| Formula | Space group | Method | Remark | Excess enthalpy over a mechanical mixture of Ibam SiO2 and Ibam SnO2 [meV atom⁻¹] |
|---|---|---|---|---|
| Sn5SiO12 | Cm | r²SCAN | doubtful: the cell and its end members may not have kept one structure | 55.08 |